First-principles data

wurtzite gallium mononitride, substitutional Mo on the Ga site, charge +1, spin 1, about C3v symmetry, nucleus: Ga with 4 N at 1.94 to 1.98 Å, 3.27 Å from the atom with the most spin, mean of 3 alike by r2SCAN on HSE06 geometries (remark: the isotropic part lacks core polarization; in a test radical the isotropic part was over 25% off the all-electron value) → ⁶⁹Ga isotropic hyperfine coupling 38.9 MHz, dipolar hyperfine coupling T(⁶⁹Ga) (A∥ = A_iso + 2T) 2.24 MHz
β-Ga2O3 (C2/m), N on O's site next to interstitial Ga, charge +1, spin 1/2, on the O site with 3 Ga at a mean 1.87 Å, about Cs symmetry, nucleus: Ga with 3 O at 1.85 to 1.95 Å, 1 N at 1.96 Å and 1 Ga at 2.52 Å, part of the defect and with the most spin by PBEsol on HSE06 geometries (remark: this charge is never the stable one; the isotropic part lacks core polarization) → ⁶⁹Ga isotropic hyperfine coupling 1438 MHz, dipolar hyperfine coupling T(⁶⁹Ga) (A∥ = A_iso + 2T) 44.8 MHz
zinc-blende gallium monoarsenide, defect pair of substitutional B on the Ga site and As on the Ga site, charge +1, spin 1/2, about Cs symmetry, nucleus: Ga with 4 As at 2.45 to 2.46 Å, 10.52 Å from the atom with the most spin by DD-PBE0 on HSE06 geometries (remark: the isotropic part lacks core polarization) → ⁶⁹Ga isotropic hyperfine coupling 50.3 MHz, dipolar hyperfine coupling T(⁶⁹Ga) (A∥ = A_iso + 2T) 1.99 MHz
zinc-blende GaP (F-43m), Pt on Ga's site, charge +1, spin 1, about Cs symmetry, nucleus: Ga with 4 P at 2.35 to 2.38 Å, 3.9 Å from the atom with the most spin by r2SCAN on HSE06 geometries (remark: the ground state is unsure; the isotropic part lacks core polarization; in a test radical the isotropic part was over 25% off the all-electron value) → ⁶⁹Ga isotropic hyperfine coupling 35.3 MHz, dipolar hyperfine coupling T(⁶⁹Ga) (A∥ = A_iso + 2T) 3.97 MHz